Calculated properties

ωB97X-D3(BJ) gives the transition state for the gas-phase ligand-exchange reaction TiBr4 + SiH2Cl2 → TiBr3Cl + SiH2BrCl (singlet PES) a magnitude of the imaginary frequency of 133 cm-1 and a total Hirshfeld charge on the first reactant's atoms of 0.02 e. HSE06+D3(BJ) gives an O vacancy near the interface of a-HfO2 on ML WSe2 (2.0 Å into the amorphous HfO2 from interface 1, total charge 0, reaction: the O vacancy + H2 → 2 H on its cations) (remark: one path at one site in one model; the H2 is bound to the site; a doubtful saddle; no saddle lies above both ends; not checked against measurements) a reverse barrier of 1.81 eV. LDA on r2SCAN+rVV10 geometries gives a free-standing (100) film of 6 cation layers cut from rutile (P42/mnm) TiO2 (2×2 cell, with 3 HF taken up on each face per 54 Å² cell) (remark: not checked against measurements; sensitive to the arrangement of H) a magnitude of the difference between its faces' vacuum levels of 0.01 eV. optB88-vdW//rev-vdW-DF2 gives the reaction Ta(N(CH3)2)(NH)* + H* → Ta(NH)* + HN(CH3)2* on N-terminated ε-TaN(10-11) (remark: this method puts whole depositions too far uphill) a reaction energy (each species adsorbed separately) of 1.03 eV.